Calculated properties

Fm-3m GeTe(111) on I41/a CaZnF4(112)
functional: r²SCAN+rVV10
W_sep: 0.346 J m-2
shortest nearest-neighbour distance across the interface: 2.19 Å
interfacial dipole: -0.166 eV

ZnAlAsS [R3m]
functional: DFT (r2SCAN)
density ρ: 3.89 g/cm³
signed distance to the hull of all other phases (positive above): 3 meV atom⁻¹
cohesive energy: 3.52 eV/atom

Re on a Ga2AsSb(001) substrate
functional: r²SCAN with HSE06 band edges
remark: this method failed a lab check: a barrier's change between two contacts on one III–V crystal; this method failed a lab check: a barrier's change between two nitrides or other such compounds on Si or Ge
Schottky barrier height for electrons: 0.131 eV
Schottky barrier height for holes: 0.280 eV

magnesium molybdenum oxide Mg3MoO6 [#148]
functional: DFT (r2SCAN)
ΔEf: -2.62 eV/atom

junction between Ge0.5625Si0.4375 and Si0.875Ge0.03125Sn0.09375, coherently strained to (001)-oriented Si
functional: HSE06 + SOC
conduction band offset of the second layer with respect to the first layer: -0.219 eV
valence band offset of the first layer with respect to the second layer: 0.164 eV
computed bandgap of the first layer: 0.733 eV
computed bandgap of the second layer: 0.678 eV

KBr(110) on KO(110), lattice match 2
functional: r²SCAN+rVV10
W_sep: 0.588 J m-2
shortest nearest-neighbour distance across the interface: 2.50 Å
interfacial dipole: 0.877 eV

P-62m TaN(10-11) on Pnma CaZrO3(100)
functional: r²SCAN+rVV10 with HSE06 band edges
remark: this method failed a lab check: a barrier's change between two metals on one substrate
Schottky barrier height for electrons: 1.30 eV
Schottky barrier height for holes: 4.33 eV

hexagonal GaN(11-20) on Ba3SiO5(110)
functional: r²SCAN+rVV10
W_sep: 1.73 J m-2
shortest nearest-neighbour distance across the interface: 1.90 Å
interfacial dipole: 2.64 eV

Cu(111) on Hf(0001), lattice match 2
functional: r²SCAN+rVV10
W_sep: 4.00 J m-2
shortest nearest-neighbour distance across the interface: 2.59 Å
work function difference (film minus the substrate): 0.529 eV

ScGe2(021) on Ag(111)
functional: r²SCAN+rVV10
W_sep: 1.87 J m-2
shortest nearest-neighbour distance across the interface: 2.49 Å
work function difference (film minus the substrate): 0.0694 eV

1L-Mg(OH)2/1L-WSSe
functional: r²SCAN+rVV10
binding energy Eb: 15.1 meV Å⁻²
vdW gap width: 2.48 Å
interfacial dipole: -0.154 eV

Pm-3m VRh3(110) on P2/c InNbO4(110)
functional: r²SCAN+rVV10
shortest nearest-neighbour distance across the interface: 1.71 Å
interfacial dipole: -0.226 eV

Li3Sb(110) on Ge(110)
functional: r²SCAN+rVV10
W_sep: 1.36 J m-2
shortest nearest-neighbour distance across the interface: 2.53 Å
interfacial dipole: -0.994 eV

HfFe2Si2 [Pbcm], (011) surface
functional: DFT (r2SCAN)
WF: 4.33 eV

Rh(110) on YF3(111)
functional: r²SCAN+rVV10
remark: this method failed a lab check: work of separation
W_sep: 0.838 J m-2

Mo3Al2C(110) on Ca3SnO(110)
functional: r²SCAN+rVV10
shortest nearest-neighbour distance across the interface: 2.85 Å
interfacial dipole: 2.05 eV

Rb2Se3(110)/AlN(10-10) junction
functional: r²SCAN+rVV10 with HSE06 band edges
valence band offset of the film with respect to the substrate: 1.16 eV
conduction band offset of the film with respect to the substrate: -2.94 eV

1L-LaOCl/1L-MoSi2N4
functional: HSE06 with r²SCAN's spin-orbit shift
computed bandgap of the bottom layer: 2.40 eV
computed bandgap of the top layer: 5.90 eV

Fm-3m KH(110) on F-43m GaAs(110), fit 2
functional: r²SCAN+rVV10 with HSE06 band edges
valence band offset of the film with respect to the substrate: -2.67 eV
conduction band offset of the film with respect to the substrate: 0.527 eV

Pt(111) on top of Y2SiO5(001)
functional: r²SCAN+rVV10
interfacial spacing d: 2.20 Å

t-ZrO2(100) on SrMg2As2(10-11)
functional: r²SCAN+rVV10
W_sep: 0.976 J m-2
shortest nearest-neighbour distance across the interface: 1.94 Å
interfacial dipole: -0.130 eV

Sc2Si2O7 [#14]
functional: G0W0 from r²SCAN
computed G₀W₀ gap: 8.06 eV

Na2O(111) with a Cd(0001) overlayer
functional: r²SCAN+rVV10 with HSE06 band edges
remark: this method failed a lab check: a barrier's change between two metals on one substrate
Schottky barrier height for electrons: 1.58 eV
Schottky barrier height for holes: 2.01 eV

intermetallic Au3In [#59]
functional: DFT (r2SCAN)
modulus of elasticity in shear: 19 GPa
elastic modulus (E): 53 GPa

TaB2(10-11) on Cu(110), lattice match 4
functional: r²SCAN+rVV10
W_sep: 2.84 J m-2
shortest nearest-neighbour distance across the interface: 2.03 Å
work function difference (film minus the substrate): -0.0609 eV

Ba2ZnBi2(010) with a W5Si3(110) overlayer
functional: r²SCAN+rVV10 with HSE06 band edges
remark: this method failed a lab check: a barrier's change between two metals on one substrate
Schottky barrier height for electrons: 0.102 eV
Schottky barrier height for holes: -0.0698 eV

hexagonal MoS2(0001) on V2O5(001)
functional: r²SCAN+rVV10
W_sep: 0.213 J m-2
shortest nearest-neighbour distance across the interface: 2.89 Å
interfacial dipole: -1.63 eV

Th(111) on ThTe(111), lattice match 4
functional: r²SCAN+rVV10
shortest nearest-neighbour distance across the interface: 3.27 Å
work function difference (film minus the substrate): 0.796 eV

Ir(111) on NiAl(111)
functional: r²SCAN+rVV10
W_sep: 4.18 J m-2
shortest nearest-neighbour distance across the interface: 2.35 Å
work function difference (film minus the substrate): 1.21 eV

Sb(0001) on top of LiYF4(112)
functional: r²SCAN+rVV10
interfacial spacing d: 2.64 Å

GaAs/In0.75Ga0.25As0.4375P0.5625 on GaAs(001)
functional: HSE06 + SOC
conduction band offset of the second layer with respect to the first layer: -0.276 eV
valence band offset of the first layer with respect to the second layer: 0.0530 eV
computed bandgap of the first layer: 1.30 eV
computed bandgap of the second layer: 1.08 eV

CuAu(101) on top of Ca-ended CaTiO3(010)
functional: r²SCAN+rVV10
remark: this method failed a lab check: a work of adhesion's change between two substrates
W_sep: 0.920 J m-2
effective work of adhesion min(W_sep, 2γ_metal): 0.920 J m-2
Young contact angle θY: 110 degrees